| Compound | System | Functional | Remark | Transition level above valence band of amorphous Al2O3 (+1/-1) [eV] |
|---|---|---|---|---|
| hydrogen interstitial near the heterointerface of an amorphous Al2O3 film on amorphous SiO2 | on the a-SiO2 side, 1.5 Å from interface 2, bonds: 1 O at charge +1, 1 Al at charge -1 | r²SCAN | one site in one model; the same calculation in HSE06 missed its lab check | 3.05 |